Calculations on the (010) surface of Ti2TaAl3 in Cmmm (5.9 Å film) with HSE06 yield a density of states within about 0.2 eV of the Fermi level of 0.794 states/eV per atom.

Calculations on the (110) surface of AuAg5 in P4/mmm (6.1 Å film) with HSE06 yield a density of states within about 0.2 eV of the Fermi level of 0.257 states/eV per atom.

Calculations on a sheet of NbSeTe in R3m, No. 160 (number of layers: 3) with r2SCAN+SOC yield a density of states within about 0.2 eV of the Fermi level of 0.954 states/eV per atom.

With r²SCAN, we obtain for the (100) surface of CaZn3Ga in I4mm (6.3 Å film) a density of states within about 0.2 eV of the Fermi level of 0.527 states/eV per atom.

With HSEsol, we obtain for a (010) film of V4Ni2P3 (about 10 Å thick ({10-10} on the underlying hexagonal axes), with Nb for the outermost V) a density of states within about 0.2 eV of the Fermi level of 0.460 states/eV per atom.

Calculations on the CaAuAs(11-20) surface in P-6m2, No. 187 (10.8 Å thick film) with HSE12s yield a density of states within about 0.2 eV of the Fermi level of 0.189 states/eV per atom.

With r²SCAN, we obtain for the La2SbTe3(100) surface in P4/nmm, No. 129 (6.6 Å thick film) a density of states within about 0.2 eV of the Fermi level of 0.547 states/eV per atom.

Calculations on the Zr5RuCo4(110) surface in P4/mmm, No. 123 (6.7 Å thick film) with GGA-PBEsol yield a density of states within about 0.2 eV of the Fermi level of 0.770 states/eV per atom, a spin polarisation near the Fermi level of 0.70 % and a largest spin moment on one atom of 0.389 μB.

Calculations on the MoRu4Al3(100) surface in I4/mmm, No. 139 (10.6 Å thick film) with HSE06 yield a density of states within about 0.2 eV of the Fermi level of 0.373 states/eV per atom.

Calculations on the RuCo2Ni2Al5(11-20) surface in Cm, No. 8 (6.1 Å thick film) with HISS yield a density of states within about 0.2 eV of the Fermi level of 0.254 states/eV per atom, a spin polarisation near the Fermi level of 0.60 % and a largest spin moment on one atom of 1.758 μB.

Calculations on the Ca3CuN2O(110) surface in P4/mmm, No. 123 (9.8 Å thick film) with BEEF-vdW yield a density of states within about 0.2 eV of the Fermi level of 0.615 states/eV per atom.

With GGA-PBEsol, we obtain for the Cu8P(100) surface in I4/mmm, No. 139 (11.3 Å thick film) a density of states within about 0.2 eV of the Fermi level of 0.342 states/eV per atom.

Calculations on the SrZnGa2(110) surface in Cmcm, No. 63 (8.5 Å thick film) with r2SCAN+D3(BJ) yield a density of states within about 0.2 eV of the Fermi level of 0.324 states/eV per atom.

With GGA-PBEsol, we obtain for the (010) surface of NbV2W3Mo6 in Cmmm (9.4 Å film) a density of states within about 0.2 eV of the Fermi level of 0.998 states/eV per atom.

Calculations on the ScNiSn(100) surface in Pnma, No. 62 (13.2 Å thick film) with GGA-PBEsol yield a density of states within about 0.2 eV of the Fermi level of 0.608 states/eV per atom.

Calculations on the Ti3Ru(010) surface in Immm, No. 71 (4.4 Å thick film) with GGA-PBEsol yield a density of states within about 0.2 eV of the Fermi level of 1.554 states/eV per atom.

With GGA-PBEsol, we obtain for the Ru2Co3Al5(110) surface in P4/mmm, No. 123 (8.2 Å thick film) a density of states within about 0.2 eV of the Fermi level of 0.885 states/eV per atom.

Calculations on PtAg5 in P-62m, No. 189 with HSE06 yield a density of states within about 0.2 eV of the Fermi level of 0.234 states/eV per atom.

Calculations on IrIn2 in I4/mcm with HSE03+SOC yield a density of states within about 0.2 eV of the Fermi level of 0.411 states/eV per atom.

Calculations on NiNbP2 in P63/mmc with r²SCAN yield a density of states within about 0.2 eV of the Fermi level of 0.405 states/eV per atom.

With LDA, we obtain for Sc2ZrO in Cmmm, No. 65 a density of states within about 0.2 eV of the Fermi level of 0.989 states/eV per atom and a mean Fermi velocity of 2.795 10⁵ m/s.

With HSE06, we obtain for YAu2In in P63/mmc, No. 194 a density of states within about 0.2 eV of the Fermi level of 0.412 states/eV per atom.

With HISS, we obtain for the Ag4CuZn5(110) surface in P4/mmm, No. 123 (6.3 Å thick film) a density of states within about 0.2 eV of the Fermi level of 0.265 states/eV per atom.

With GGA-PBEsol, we obtain for MgSc3Fe2 in P4/mmm, No. 123 a density of states within about 0.2 eV of the Fermi level of 1.008 states/eV per atom.

Calculations on the Pd3Te2(010) surface in Ibam, No. 72 (10.9 Å thick film) with GGA-PBEsol yield a density of states within about 0.2 eV of the Fermi level of 0.624 states/eV per atom.

With SOGGA, we obtain for a (110) film of YAlSi (≈7-Å-thick layer, indices in the ordered crystal's lattice basis) a density of states within about 0.2 eV of the Fermi level of 0.451 states/eV per atom.

With r2SCAN+SOC, we obtain for the (100) surface of Pd2CuIn in I4/mmm (4.1 Å film) (remark: doubtful) a density of states within about 0.2 eV of the Fermi level of 0.361 states/eV per atom.

Calculations on the Y6Rh5Ga(001) surface in Immm, No. 71 (14.5 Å thick film) with GGA-PBEsol (remark: doubtful) yield a density of states within about 0.2 eV of the Fermi level of 0.692 states/eV per atom.

With r²SCAN, we obtain for the Ni3Si4(11-20) surface in R-3m, No. 166 (7.2 Å thick film) a density of states within about 0.2 eV of the Fermi level of 0.403 states/eV per atom.

With r²SCAN, we obtain for the ScCu3Ga2(10-10) surface in P63/mmc, No. 194 (3.6 Å thick film) (remark: doubtful) a density of states within about 0.2 eV of the Fermi level of 0.660 states/eV per atom.

With GGA-PBEsol, we obtain for a (101) film of AuCu8 (~10 Å thick ({311} of the parent cubic lattice), outermost Cu replaced by Pd) a density of states within about 0.2 eV of the Fermi level of 0.409 states/eV per atom.

Calculations on the Ba3In2Bi4(010) surface in C2/m, No. 12 (9.8 Å thick film) with r²SCAN yield a density of states within about 0.2 eV of the Fermi level of 0.401 states/eV per atom.